SevenNet-0 (machine-learned potential) gives ordered NaCl0.75Br0.25 (No. 123) a cell volume per atom of 22.3 A^3/atom.
vdW-DF-cx gives Sn5MgO6 (No. 99) (+1.5% biaxial (001) strain at constant perpendicular cell length) an average electron effective mass of 0.38 m0.
DFT (PBE) gives ordered MnGa0.5Al0.5 (No. 47) (↑↓↑↓ spin stacking of (010) planes) a mean density of states in a window of roughly ±0.4 eV centred on EF of 0.590 states/eV per atom, a maximum site-projected spin moment of 2.381 Bohr magnetons and an energy relative to the FM-initialized state of 17.63 meV per Mn atom.
DFT (PBE) gives TiSiC2 (No. 186) a directionally averaged hole effective mass (harmonic mean) of 0.690 m0.
DFT (PBE) gives TiYSc2O6 (R32) a formation enthalpy of -3.16 eV atom⁻¹.
DFT (PBE) predicts that TiNbS3Te (P3m1) (on the lattice of TiReS3Te) has a mean density of states in a window of roughly ±0.2 eV centred on EF of 0.753 states/eV per atom.
BLYP gives ZrPd (Pm-3m) (on the lattice of TiPd) a mean density of states in a window of roughly ±0.2 eV centred on EF of 1.072 states/eV per atom and an average vF of 5.492 10⁵ m/s.
r2SCAN meta-GGA gives Al2S3 (R-3) (remark: without LO-TO splitting) a top zone-centre optical mode of 456 cm⁻¹.
rev-vdW-DF2 predicts that CuGeO2 (No. 36) has a ρ of 5.969 g/cm3, a mean nearest-neighbour distance of 1.935 Å, a unit cell dimension a of 3.995 Å, a lattice parameter b of 5.107 Å, a unit-cell parameter c of 9.173 Å and a mean distance d_avg of the 4 nearest atoms from the Cu site of 2.113 Å.
vdW-DF gives Pt2Si (I4/mmm) (remark: doubtful: the differences between the cells may be largely numerical noise or rounding; without LO-TO splitting) a top zone-centre optical mode of 300 cm⁻¹.
DFT (PBEsol) gives SiO2 (Ima2) (-0.75% uniaxial strain along [100]) a maximum first-shell bond length around oxygen of 1.623 Å and a mean ε_trans of 0.393 %.
PW91 gives ordered Sn0.25Ge0.75S0.5Se0.5 (No. 44) (remark: doubtful: it includes the strain energy of another functional's geometry) a formation enthalpy of -0.26 eV atom⁻¹.
HSE06@PBE gives SnGeSiO6 (No. 9) a calculated Eg of 4.60 eV.
DFT (PBE) predicts that GaN (No. 187) has a ρ of 6.709 g/cm3, a mean nearest-neighbour distance of 2.185 Å, a unit cell dimension a of 2.984 Å, a unit-cell parameter c of 2.688 Å and a shortest Ga nearest-neighbor distance of 2.185 Å. As measured, GaN (P63mc) has a density of 6.09 g/cm³ (298 K).
DFT (PBE) gives WNb2CN2 (No. 156) (uniaxially strained by +1.6% along [0001], zero transverse strain) a mean density of states in a window of roughly ±0.2 eV centred on EF of 0.163 states/eV per atom, a strain energy of 6.250 meV atom⁻¹ and an applied uniaxial stress (σ > 0 for tension) of 11.85 GPa.
r2SCAN meta-GGA predicts that Sn4GeSi3 (Pmm2) (+1.2% biaxial strain in the (010) plane) has a maximum first-shell bond length around tin of 2.796 Å and a (010) out-of-plane strain of -0.564 %.
r2SCAN meta-GGA gives Ag5Pd5EuK (No. 35) a magnetic moment of 0.57 Bohr magnetons per atom.
WC predicts that a freestanding sheet of ordered W0.5Mo0.5Te2 has a calculated Eg of 1.08 eV.
r2SCAN meta-GGA gives cubic FeBaO3 (ferromagnetic) a mean density of states in a window of roughly ±0.4 eV centred on EF of 0.180 states/eV per atom, a spin polarisation near the Fermi level of 23.40 % and a maximum site-projected spin moment of 3.454 Bohr magnetons.
r2SCAN meta-GGA predicts that V4CaCs2O12 (No. 123) has an average electron effective mass of 2.27 m0.
rVV10 predicts that Pb3SeO6 (No. 63) has a cell volume per atom of 19.5 A^3/atom.
GFN1-xTB (tight binding) predicts that ordered WS1.5Se0.5 (No. 8) (at a pressure of 1 GPa) has a cell volume per atom of 17.0 A^3/atom.
PBE+D3 gives GaInO3 (No. 161) (uniaxial strain ∥ [0001]: +3%) (remark: doubtful) a directionally averaged hole effective mass (harmonic mean) of 1.458 m0.
DFT (PBEsol) gives CoVSi (No. 38) a unit cell dimension a of 7.264 Å, a lattice parameter b of 4.709 Å, a unit-cell parameter c of 8.014 Å, a ρ of 6.686 g/cm3, a mean nearest-neighbour distance of 2.376 Å and a minimum first-shell distance around Co of 2.228 Å.